DFT results

Formula; Space group; Functional; Remark; Highest phonon wavenumber at q = 0 (without LO–TO splitting) [cm⁻¹]
TiWRuCu; P4mm, No. 99; GGA-PBEsol; without LO-TO splitting; 270
Al3N2P; P3m1; GGA-PBEsol; without LO-TO splitting; 698